Simulation summary

[r²SCAN+rVV10] a shorted capacitor of wurtzite Al0.67Sc0.33N (0001) between Pt(111) electrodes, 8 cation planes thick, ordered alloy with zigzag chains of the rarer cation, fcc Pt strained to fit the film, abrupt single-domain model, with Mo in place of the metal of the electrode's first plane at its top interface, polarized toward the top interface, at the interface that the polarization points away from (remark: not checked against measurements; an electrode reconstructed): number of contacts from film N to electrode Pt, normalized by interface area = 10.9 per nm², d_min(N_film–Pt_electrode) = 2.09 Å, avg. contact length, film N to electrode Pt = 2.12 Å, number of contacts from film Sc to electrode Pt, normalized by interface area = 14.5 per nm², d_min(Sc_film–Pt_electrode) = 2.65 Å, avg. contact length, film Sc to electrode Pt = 3.31 Å
[r²SCAN+rVV10] (0001)-oriented wurtzite AlN between shorted (111)-oriented platinum electrodes, 8 cation planes thick, fcc Pt strained to fit the film, single domain, with 1/3 O added for each outermost cation at its top interface, polarized toward the top interface, at the interface that the polarization points away from (remark: not checked against measurements; an electrode reconstructed; an interface reacted): number of contacts from film N to electrode Pt, normalized by interface area = 12.0 per nm², d_min(N_film–Pt_electrode) = 2.17 Å, avg. contact length, film N to electrode Pt = 2.17 Å, number of contacts from film Al to electrode Pt, normalized by interface area = 28.0 per nm², d_min(Al_film–Pt_electrode) = 2.77 Å, avg. contact length, film Al to electrode Pt = 2.99 Å